With r2SCAN+rVV10, we obtain for the reaction Be (adatom) + In (top layer) → Be (top layer) + In (adatom) (incorporation of an adatom) on bare InAs(110) surface (1.57 nm² surface cell) an average Be-surface bond length for an adsorbed Be atom of 2.46 Å and an average Be–host bond length for Be in the top layer of 2.22 Å.